Calculated properties

| compound | space group | system | theory | remark | result |
|---|---|---|---|---|---|
| AlSc2InN4 | No. 139 | - | GGA-PBEsol | - | average volume per atom 10.9 A^3/atom |
| AuGa | Pnma | (001) surface, 9.7 Å film | GGA-PBE | doubtful | near-Fermi-level density of states (DOS, window half-width ≈ 0.2 eV) 0.478 states/eV per atom |
| NbMoSe4 | No. 187 | neutral selenium monovacancy (next to 3 Mo), 24 atoms per supercell | GFN1-xTB (tight binding) | doubtful: it relaxed to a cell whose proportions differ from the given one's by over 8% | near-Fermi-level density of states (DOS, window half-width ≈ 0.4 eV) 0.645 states/eV per atom |
| ScAu2 (100) surface | No. 139 | 7.0 Å thick film | r²SCAN | doubtful: it includes the strain energy of another functional's geometry | E_surf 1.69 J/m² |